At the r2SCAN+rVV10 level, the reaction Si-H* + SiMe3(NMe2) → Si-SiMe3* + HNMe2 (ligand exchange on a hydrogen-ended surface) on H-terminated Si(100)-(2×1) with one H per dimer atom (1.18 nm² cell) shows a ΔZPE‡ (transition state minus adsorbed state) of 0.10 eV, a ZPE(TS) − ZPE(separated reactants) of 0.11 eV, a change in zero-point energy on adsorption, before reaction of 0.00 eV and a ΔZPE of reaction (separated reactants → separated products) of 0.12 eV.
According to r2SCAN+rVV10, the etch step (*O)SiF3 + HF(g) → *OH + SiF4(g) (HF breaking the last Si-O back bond; once the site has reacted with 2 HF) on OH-terminated a-SiO2, 4.1 OH/nm² (at a site where one Si atom starts bonded to F at 1.57, F at 1.57, F at 1.57, O at 1.59 Å, 1.45 nm² cell) (remark: one patch of a glass that a learned potential made; one site of one small amorphous model; the surface is metastable, as it has a lower form) has a zero-point energy correction to the activation barrier, relative to the adsorbed state of -0.07 eV, a ΔZPE of the transition state relative to the separated reactants of 0.01 eV, a ZPVE correction to the adsorption energy before reaction of 0.08 eV and a ΔZPE of reaction (separated reactants → separated products) of 0.07 eV.